With PBEsol, we obtain for the (10$\bar{1}$1) face of La2O3-type diuranium trinitride (8.3 Å slab) a mean distance to the nearest neighbour of 2.232 Å, a distance between the film's outermost nuclei of 7.161 Å and a shortest distance between two atoms of 2.169 Å.
Calculations on the (100) face of Ag$_3$Pt in I4/mmm (8.1 Å slab) with r2SCAN yield a mean distance to the nearest neighbour of 2.783 Å, a distance between the film's outermost nuclei of 6.163 Å and a shortest distance between two atoms of 2.752 Å.
With HSE06+D3, we obtain for a 2D sheet of SnInSe$_3$ in P$\bar{3}$1m (thickness 1 layer) a mean distance to the nearest neighbour of 2.595 Å, a height between the outermost atoms of 3.598 Å and a lattice constant a of 6.780 Å.
Calculations on a 2D sheet of Zn$_2$CdSe$_3$ in P2$_1$/m (thickness 1 layer) with HSE06+D3 yield a mean distance to the nearest neighbour of 2.541 Å, a height between the outermost atoms of 3.198 Å, a lattice constant a of 4.191 Å and a lattice constant b of 12.68 Å.
Calculations on the (100) face of MnZr$_2$Hf$_3$ in Cmmm (4.9 Å slab) with r2SCAN yield a mean distance to the nearest neighbour of 2.647 Å, a distance between the film's outermost nuclei of 2.657 Å and a shortest distance between two atoms of 2.457 Å.
With PBEsol, we obtain for the (110) face of NbTiSi$_4$ in F222 (6.2 Å slab) a mean distance to the nearest neighbour of 2.444 Å, a distance between the film's outermost nuclei of 5.566 Å and a shortest distance between two atoms of 2.378 Å.
With r2SCAN, we obtain for the (11-20) surface of LiCrSe2 in R-3m (14.6 Å film) a mean distance to the nearest neighbour of 2.527 Å, a distance between the film's outermost nuclei of 13.11 Å and a shortest distance between two atoms of 2.418 Å.
Calculations on the (100) surface of Co3NiCu3 in I4mm (3.7 Å film) with PBEsol yield a mean distance to the nearest neighbour of 2.348 Å, a distance between the film's outermost nuclei of 2.521 Å and a shortest distance between two atoms of 2.118 Å.